Simulation summary

Crystal, System, Theory, N_unpaired (q = -2), N_unpaired (q = -3)
defect chalcopyrite zinc aluminum selenide, "Vac_Al center, Wyckoff 2b, (x, y, z) = (0, 0, 0.5)", r2SCAN with HSE06 band edges, 1, 0.00